Simulation summary

When Ba-substituted polar orthorhombic Hf0.5Zr0.5O2 with Ba on 3.12% of cation sites and 1.56% of the O sites vacant to compensate it ((111) film, +2% epitaxial strain, one Zr16Hf15BaO63 SQS supercell) is calculated with r2SCAN+rVV10, the mean Z* of Ba is 2.83 e, the mean Z* of Hf is 5.24 e, the mean Z* of Zr is 5.29 e and the mean Z* of O is -2.64 e.